Task: estimate the r2SCAN+U+rVV10 result for CuMnO2 (C2/m).
Answer: net moment 0.00 μB per atom

Q: What does DFT-r2SCAN give for BiZn2VO6 (Pnma)?
A: The net moment is 0.00 μB per atom.